{"compound": "AlBAs2", "space_group": "P-4m2", "system": "+1% isotropic strain within the (001) plane", "method": "PET-OMAD-S+D3(BJ) (machine-learned potential)", "mean atomic volume [Å³ per atom]": 17.8}
{"compound": "CsH2N", "space_group": "Cm", "system": "+2% equibiaxial strain in (100), other strain components zero", "method": "PBEsol", "remark": "without LO-TO splitting", "highest Γ-point phonon frequency [cm-1]": 3357}
{"compound": "LiNbRhGa", "space_group": "F-43m", "method": "PET-OMat-S (machine-learned potential)", "G_H [GPa]": 73.46, "aggregate Young's modulus Y (VRH) [GPa]": 188.8, "elastic stiffness constant C11 [GPa]": 201.5, "elastic stiffness constant C12 [GPa]": 118.7, "elastic stiffness constant C44 [GPa]": 107.8, "polycrystalline Poisson's ratio ν (Hill average)": 0.285}
{"compound": "wolframite-type magnesium tungstate", "system": "-0.8% isotropic strain within the (001) plane", "method": "PET-OMAD-S (machine-learned potential)", "strain energy per atom [meV per atom]": 1.115, "direction-averaged in-plane stress σ_ip (positive for tension) [GPa]": -2.058}
{"compound": "GaAlB3N5", "space_group": "R3m", "system": "at 5 GPa", "method": "BEEF-vdW", "mean atomic volume [Å³ per atom]": 7.9}
{"compound": "MgCd2S2Te", "space_group": "P3m1", "method": "mBEEF", "mean atomic volume [Å³ per atom]": 27.8}
{"compound": "InGa6Sb7", "space_group": "I-4m2", "method": "PBEsol", "bulk elastic modulus [GPa]": 50}
{"compound": "B2Al4P3As3", "space_group": "P3m1", "method": "PET-OMAD-S (machine-learned potential)", "elastic stiffness constant C44 [GPa]": 38.17, "polycrystalline Poisson's ratio ν (Hill average)": 0.285, "Vickers hardness predicted by an empirical model [GPa]": 6.464, "polycrystalline longitudinal sound velocity [km s⁻¹]": 6.522, "polycrystalline shear wave velocity [km s⁻¹]": 3.575, "Debye temperature from elastic wave velocities [K]": 448.9}
{"compound": "KErPo2", "space_group": "P6_3/mmc", "method": "PBEsol", "magnetic moment per atom [μB/atom]": 0.68}
{"compound": "Pb5SSe3Te", "space_group": "R3m", "method": "r²SCAN", "formation energy per atom [eV atom⁻¹]": -0.64}
{"compound": "WTaS2Se2", "space_group": "P-6m2", "method": "rVV10", "frequency of the lowest Γ-point optical mode (negative values denote imaginary frequencies) [cm-1]": 19.84}
{"compound": "ZrZn2Ge", "space_group": "P4/mmm", "method": "PBEsol", "elastic stiffness constant C13 [GPa]": 73.58, "elastic stiffness constant C33 [GPa]": 163.4, "elastic stiffness constant C44 [GPa]": 66.26, "ħω_p (directional average) [eV]": 6.093, "in-plane Drude plasma frequency [eV]": 6.234, "ω_p ∥ c [eV]": 5.801}
{"compound": "Y3Co2Ga", "space_group": "P4/mmm", "system": "-2.25% isotropic strain within the (001) plane", "method": "LDA", "DOS within ~0.2 eV of E_F [states/eV per atom]": 0.645, "degree of spin polarisation around E_F [%]": 7.45, "largest local spin magnetic moment μ_spin [μB]": 0.570}
{"compound": "Mg2Pb3S3Se2", "space_group": "R-3m", "method": "HSE06", "calculated minimum direct band gap [eV]": 1.383, "directionally averaged hole effective mass (harmonic mean) [m₀]": 0.254}
{"compound": "ordered Cd0.2Zn0.8S", "space_group": "R3m", "method": "HSE06", "mean atomic volume [Å³ per atom]": 21.0}
{"compound": "Ba3InO", "space_group": "Pm-3m", "method": "SevenNet-l3i5 (machine-learned potential)", "formation energy per atom [eV atom⁻¹]": -1.26}
{"compound": "LiTiRuSb", "space_group": "F-43m", "method": "optPBE-vdW", "remark": "without LO-TO splitting", "highest Γ-point phonon frequency [cm-1]": 394}
{"compound": "triclinic CaGe2O5", "method": "PBEsol", "frequency of the lowest Γ-point optical mode (negative values denote imaginary frequencies) [cm-1]": 101.4}
{"compound": "KRhF6", "space_group": "R-3", "system": "at 20 GPa", "method": "PET-OMat-S (machine-learned potential)", "remark": "without LO-TO splitting", "highest Γ-point phonon frequency [cm-1]": 670}
{"compound": "Ta2W2Mo", "space_group": "I4mm", "method": "PBEsol", "DOS within ~0.2 eV of E_F [states/eV per atom]": 0.498}
{"compound": "InGa3Sb4", "space_group": "P-43m", "method": "r²SCAN", "formation energy per atom [eV atom⁻¹]": -0.22}
{"compound": "TaVGe", "space_group": "P4/nmm", "method": "WC", "calculated band-gap energy [eV]": 0.00}
{"compound": "ordered Cs2S0.5Se0.5", "space_group": "R-3m", "method": "PBEsol", "G_H [GPa]": 5.78, "aggregate Young's modulus Y (VRH) [GPa]": 15.32, "elastic stiffness constant C11 [GPa]": 21.77, "elastic stiffness constant C12 [GPa]": 10.58, "elastic stiffness constant C13 [GPa]": 11.52}
{"compound": "Mn2FePb", "space_group": "P4/mmm", "method": "PBEsol", "remark": "doubtful", "DOS within ~0.2 eV of E_F [states/eV per atom]": 0.854}